[LAK on r²SCAN geometries] amorphous InGaZnO4 of low density (4.75 g/cm³), O atom (bonded to 1 In, 1 Ga and 1 Zn; 3.05 Å from the defect) at interstitial H (charge -1; as H on metal; nearest metals Zn at 1.6 Å, In at 2.5 Å, Zn at 2.7 Å, Zn at 3.0 Å and In at 3.1 Å) (remark: such values missed their lab check; a learned potential made the glass; usually not the lowest form at this charge; includes a lasting rearrangement of the glass): quadrupole coupling C_Q of ¹⁷O = 4.06 MHz